* Hf8NiIr3 in C222: DFT (r2SCAN) states at Fermi level with spin-orbit coupling 0.90 per eV per atom, cohesive energy with spin-orbit coupling 6.64 eV/atom
* Y2Pd3AuSn4 in P-4m2: DFT (r2SCAN) states at Fermi level with spin-orbit coupling 0.40 per eV per atom
* BaIr2PdGa4 in R-3m: DFT (r2SCAN) states at Fermi level with spin-orbit coupling 0.34 per eV per atom
* HoV6Sn6 in P6/mmm: DFT (r2SCAN) states at Fermi level with spin-orbit coupling 0.31 per eV per atom
* Ba2ScZn3Sn4 in P-4m2: DFT (r2SCAN) states at Fermi level with spin-orbit coupling 0.31 per eV per atom
* La5Ga2Sb in I4/mcm: DFT (r2SCAN) states at Fermi level with spin-orbit coupling 0.77 per eV per atom
* Co3RhIr2 in P2_1/m: DFT (r2SCAN) states at Fermi level with spin-orbit coupling 0.96 per eV per atom, cohesive energy with spin-orbit coupling 5.29 eV/atom
* Sr2AgSn5 in I4mm: DFT (r2SCAN) states at Fermi level with spin-orbit coupling 0.48 per eV per atom
* Ba3Zn2Sn7 in Cmmm: DFT (r2SCAN) states at Fermi level with spin-orbit coupling 0.36 per eV per atom
* Sb16Se3 in R-3m: r²SCAN+rVV10 states at Fermi level with spin-orbit coupling 0.10 per eV per atom
* Gd2ThMg in P4/mmm: DFT (r2SCAN) states at Fermi level with spin-orbit coupling 0.72 per eV per atom
* Hf2N in R-3m: DFT (r2SCAN) states at Fermi level with spin-orbit coupling 0.47 per eV per atom, cohesive energy with spin-orbit coupling 6.88 eV/atom